First-principles data

r2SCAN gives Cu solute at the Σ13 (431)/[-111] symmetrical tilt grain boundary of bcc Mo (most stable site, solute coverage of 1 atom per 1.01 nm²) a closest Cu-Mo separation at the solute atom of 2.48 Å, a Cu solute charge from Bader analysis of -0.59 e and an atomic volume of the Cu solute (Voronoi) of 15.1 Å3.